Formula; Space group; Case; Method; Remark; Surface energy per unit area [J/m^2]
Mo2 V1(010) surface; Cmcm, #63; 13.0 Å film; vdW-DF2; -; 2.5
Pt3Pd2Zn4; P-3m1; (11-20) surface, 6.4 Å film; DFT-PBEsol; -; 1.6
B1 Rb1 S3(001) surface; P21/c, #14; 5.6 Å film; DFT-HSE06; -; 0.2
Nb1 Ta11(010) surface; Cmmm, #65; 20.9 Å film; HSEsol; doubtful: it includes the strain energy of another functional's geometry; 2.8
Bi1 Ni1 Sn6(110) surface; C2/m, #12; 3.4 Å film; SG4; doubtful: it includes the strain energy of another functional's geometry; 0.6
N3 Ti4(100) surface; I4/mmm, #139; 10.4 Å film; r²SCAN+D3(BJ); -; 2.1
C4 Mo1 Nb2 Ti1(100) surface; I-4m2, #119; 8.8 Å film; DFT-PBEsol; -; 1.6
chalcopyrite InGaAs2(110) surface; -; 12.5 Å film; r²SCAN+SOC; doubtful: it includes the strain energy of another functional's geometry; 0.6
Sr1 Tl1(110) surface; Pm-3m, #221; 11.4 Å film; DFT-r2SCAN; -; 0.5
Mo1 Pd3(11-20) surface; R-3m, #166; 11.0 Å film; DFT-HSE06; doubtful: it includes the strain energy of another functional's geometry; 1.7
cesium dibromoiodide(10-10) surface; R-3m, #166; 14.8 Å film; DFT-HSE06; -; 0.1
Cu2 Mg1 Pt1 Sc4(10-10) surface; R-3m, #166; 4.0 Å film; r²SCAN+D3(BJ)-ATM; doubtful: it includes the strain energy of another functional's geometry; 1.6
Co2 Fe3 Pd1(110) surface; P4/mmm, #123; 5.8 Å film; DFT-PBEsol; -; 2.5
Au1 Ga2 Ir1 La1(100) surface; P4/nmm, #129; 4.3 Å film; DFT-r2SCAN; -; 1.1
Ag4 Al1 Au1(010) surface; Cmmm, #65; 12.5 Å film; r²SCAN+SOC; doubtful: it includes the strain energy of another functional's geometry; 1.1
Ga3 Ir2 Pd1(101) surface; P4/mmm, #123; 14.0 Å film; DFT-HSE06; doubtful: it includes the strain energy of another functional's geometry; 1.8
Ca1 Sn6 Sr1(10-11) surface; R-3m, #166; 11.5 Å film; PET-MAD-S 1.6 (machine-learned potential); -; 0.5
V4 W5(010) surface; C2/m, #12; 8.6 Å film; DFT-r2SCAN; -; 3.2
Ce1 Sn1(10-10) surface; P63/mmc, #194; 3.8 Å film; BEEF-vdW; doubtful: it includes the strain energy of another functional's geometry; 0.7
Mo8 Nb1 W2(001) surface; C2/m, #12; 11.9 Å film; vdW-DF2; doubtful: it includes the strain energy of another functional's geometry; 2.7
TiW6; R-3; (11-20) surface, 17.6 Å film; MS-PBEl; doubtful: it includes the strain energy of another functional's geometry; 3.8
oP10-iron tetraboride(010) surface; -; 7.9 Å film; DFT-r2SCAN; doubtful: it includes the strain energy of another functional's geometry; 3.7
Au1 Bi2 Cs3 Rb2(10-10) surface; R-3m, #166; 9.1 Å film; optB88-vdW; doubtful: it includes the strain energy of another functional's geometry; 0.4
Cu3 Rh1(100) surface; I4/mmm, #139; 7.3 Å film; WC; doubtful: it includes the strain energy of another functional's geometry; 2.0